Simulation summary

| formula | symmetry | case | theory | remark | smallest-magnitude principal value of the ¹¹B hyperfine tensor [MHz] | intermediate-magnitude principal value of the ¹¹B hyperfine tensor [MHz] | ¹¹B hyperfine tensor eigenvalue of largest magnitude [MHz] | core polarisation term of the ¹¹B isotropic HFCC [MHz] |
|---|---|---|---|---|---|---|---|---|
| cubic boron nitride | - | C_N-C_B complex, charge +1, spin 1/2, about Cs symmetry, nucleus: B with 3 N at 1.55 to 1.59 Å and 1 C at 1.60 Å, 1.6 Å from the atom with the most spin, mean of 2 alike | HSE06 hybrid DFT | in a test radical the isotropic part was over 25% off the all-electron value | -1.81 | -10.0 | -11.1 | -1.07 |
| 4H-silicon carbide | P63mc | Mg_Si-B_Si complex, 4H polytype, charge +1, spin 1, on the quasi-cubic site of Si and the quasi-cubic site of Si, about C1 symmetry, nucleus: B with 4 C at 1.62 to 1.82 Å, part of the defect, 3.62 Å from the atom with the most spin | HSE06 hybrid DFT | in a test radical the isotropic part was over 25% off the all-electron value | -0.33 | -0.69 | -0.85 | -0.02 |